1. polar orthorhombic (Pca2_1) HfO2, Al on 6.25% of cation sites, Y on 6.25% of cation sites, compensating O vacancies on 3.12% of O sites, σ = 0, single SQS configuration, Hf28Al2Y2O62: r²SCAN+rVV10 (remark: the polar phase is strongly distorted) O effective coordination number 3.3, average length of bonds to O 2.111 angstrom
2. symmetric tilt grain boundary (115)[1-10] of C11b-type WSi2: r²SCAN + Landauer transport (remark: this method missed its lab check on pure metals' clean boundaries; sensitive to the cell, as the crystal has few channels; may not be converged) specific resistance 6.95 fΩ m², average electron reflection coefficient 51.6 %, specific Landauer conductance (per unit area) 0.07429 ×10¹⁵ S/m²
3. F/Si(100)-(2×1) with F-Si-Si-F dimers, etch step (*Si)2(*SiF)Si• + NF3(g) → (*Si)2(*SiF)SiF + NF2(g) (the dangling bond taking F from NF3), simulation box with 1.18 nm² in-plane area: transition-state theory on HSE06-D3(BJ)//r²SCAN+rVV10 with a ωB97M-V cluster correction (remark: r2SCAN+rVV10 missed its lab check on barriers; semilocal DFT tends to lower or remove radicals' barriers) log10 of the rate of passage through the TS in s⁻¹ per free site from the gas-phase reactant at 1 Torr and 25 °C -2.6, log10 of the rate of passage through the TS in s⁻¹ per free site from the gas-phase reactant at 1 Torr and 250 °C -0.2, log10 of the rate of passage through the TS in s⁻¹ per free site from the gas-phase reactant at 1 Torr and 600 °C 1.3, decadic logarithm of the barrier-crossing rate constant in s⁻¹ from the adsorbed state at 25 °C 6.3
4. tetragonal (P42/nmc) Hf0.5Zr0.5O2 with Ca on 3.12% of the cation sites and compensating vacancies on 1.56% of the O sites, clamped to the polar phase's (001) plane at -2% biaxial strain, in its own lowest orientation, one quasi-random Zr16Hf15CaO63 cell: r²SCAN+rVV10 mass density ρ 8.131 g/cm3, effective polar phonon wavenumber 192 cm-1
5. H atom transfer from adsorbed CHNH to the Si-terminated Mo5Si3(110) surface, leaving HCN*: RPBE//rev-vdW-DF2 energy barrier for the surface reaction from the adsorbed initial state 1.33 eV
6. gaseous Si3Cl8, name: octachlorotrisilane: r²SCAN-D4//ωB97X-D3(BJ) (remark: this method's mean absolute error is over its lab check's limit) ionisation energy (vertical) 9.43 eV, EA_ad 1.75 eV
7. clean CoSi2(111) surface with Si–Co–Si trilayer termination, Si atom (bonded to H and 3 N) of intact adsorbed SiH(NMe2)3, surface coverage 0.91 nm⁻²: PBEsol ΔSCF on r²SCAN+rVV10 geometries (remark: not checked against measurements; at best metastable, as a reacted form is lower; the hole is probably overscreened in this small cell) core-level Si 2p3/2 binding-energy shift (relative to Si bonded to H and 3 N in gaseous SiH(NMe2)3, after adding the adsorbate-free surface's work function) 1.38 eV
8. magnesium-doped HfO2, monoclinic P21/c polymorph, 3.12% cation-site substitution, 1.56% of O sites vacant as compensation, polar-phase (111) in-plane lattice, ε_∥ = +1%, this phase in its lowest-energy epitaxial orientation, single quasirandom Hf31MgO63 supercell: PBEsol (remark: not checked against measurements) mean static dielectric constant at fixed strain 18.9, clamped out-of-plane static dielectric constant, long axis tilted ~55° and 2-fold axis ~55° from the film normal, the normal lying within the obtuse angle 20.5, orientationally averaged ε_∞ 5.06, smallest principal component of the clamped static dielectric tensor 16.2, intermediate principal low-frequency dielectric constant at constant strain, ionic plus electronic 19.6, greatest principal value of the static relative permittivity tensor at zero strain change 20.9